First-principles data

4H-SiC, substitutional Au impurity at the C site, polytype 4H, site C_h, q = +3, N_def = 1E20 cm^-3, carrier scattering excluded, direction-averaged | r²SCAN + T-matrix and Boltzmann transport (remark: this method missed its lab check on dopants that give free carriers; the defect's scattering is probably a little low) | reduction in lattice thermal conductivity at room temperature 70 % | 1/κ_defective − 1/κ_pristine at room temperature 5.4 m K/kW